{"formula": "Sn2SiGeO8", "sg": "Immm", "xc": "HSE06@PBE", "calculated band-gap energy [eV]": 3.31}
{"formula": "MnPO4", "sg": "Cmcm", "xc": "DFT-LDA", "calculated band-gap energy [eV]": 0.00}
{"formula": "(0001)-oriented beta-Ge3N4 surface", "sg": "P63/m", "case": "thickness t = 4.6 Å", "xc": "HSE06@PBE", "calculated band-gap energy [eV]": 1.55}
{"formula": "ordered W0.5Mo0.5Se0.5Te1.5", "sg": "C2/m", "case": "ultrathin sheet, thickness 1 layer", "xc": "GGA-PBEsol", "calculated band-gap energy [eV]": 1.24}